Within rev-vdW-DF2, adsorbed Al(CH<sub>2</sub>CHCH<sub>2</sub>)I on Al/Ni-terminated NiAl(110) is found to have an adsorbate Al–I bond length of 2.65 Å.